Computed values

trigonal Mg$_3$CdZn$_2$O$_6$ (space group P3m1)
functional: r2SCAN
formation energy: -2.18 eV/atom

orthorhombic WMoSe$_3$Te (space group Imm2)
functional: PBE+D3(BJ)
formation energy: -0.48 eV/atom

trigonal TaNbN$_2$ (space group P$\bar{3}$m1)
functional: PBE
remark: doubtful: it includes the strain energy of another functional's geometry
formation energy: -1.03 eV/atom

monoclinic La$_3$YO$_6$ (space group Pm)
functional: SevenNet-l3i5 (machine-learned potential)
formation energy: -3.44 eV/atom

orthorhombic TiSnSi$_2$O$_8$ (space group Immm)
functional: SevenNet-0 (machine-learned potential)
formation energy: -2.41 eV/atom

hexagonal Nb$_2$SeS (space group P$\bar{6}$m2)
functional: PBE
formation energy: -0.77 eV/atom

tetragonal SrSnTi$_2$S$_6$ (space group P4/mmm)
functional: PBE
formation energy: -1.08 eV/atom

orthorhombic W$_3$SnS$_8$ (space group Imm2)
functional: r2SCAN+D3(BJ)-ATM
formation energy: -0.65 eV/atom

Al3PAs2 (space group Imm2)
functional: LDA
formation energy: -0.54 eV/atom

hexagonal BaSrGe$_2$S$_6$ (space group P$\bar{6}$m2)
functional: PBE
formation energy: -0.86 eV/atom

trigonal PbGe$_7$ (space group P3m1)
functional: MACE-MPA-0 (machine-learned potential)
formation energy: 0.10 eV/atom

tetragonal Ti$_3$Ga (space group P4/mmm)
functional: r2SCAN
formation energy: -0.26 eV/atom

Hf4CN3 (space group Cmmm)
functional: MACE-MPA-0 (machine-learned potential)
formation energy: -1.68 eV/atom

cubic Mn$_6$FeCu (space group Pm$\bar{3}$)
functional: PBEsol
remark: doubtful: it includes the strain energy of another functional's geometry
formation energy: 0.09 eV/atom

CoAgB2 (space group Amm2)
functional: PBEsol
remark: doubtful: it includes the strain energy of another functional's geometry
formation energy: 0.29 eV/atom

TiWSi4 (space group F222)
functional: MACE-MPA-0 (machine-learned potential)
formation energy: -0.45 eV/atom